near-surface diffusion of H deeper into Ni/Si-terminated NiSi(111), axes b < a < c, the most weakly bound atom of an adsorbed layer of 10.4 H atoms/nm² (8 per cell), with the others left on the surface, from its most stable site on the surface to that up to 2.15 Å deep, no tunneling
functional: BEEF-vdW + harmonic transition-state theory on rescaled rev-vdW-DF2 geometries and vibrations
remark: not checked against measurements; metastable, as a structure with two adatoms bonded lies lower
log10 k (k in s⁻¹) at 200 °C: 7.4
log10 k (k in s⁻¹) at 300 °C: 8.4
log10 k (k in s⁻¹) at 400 °C: 9.1

inward transport of hydrogen atoms at the (100)-oriented rhodium surface, 1.7 H atoms/nm², from its most stable site on the surface to that up to 2.15 Å deep, no tunneling
functional: RPBE + harmonic transition-state theory on rescaled rev-vdW-DF2 geometries and vibrations
log10 k (k in s⁻¹) at 200 °C: 1.1
log10 k (k in s⁻¹) at 300 °C: 3.2
log10 k (k in s⁻¹) at 400 °C: 4.6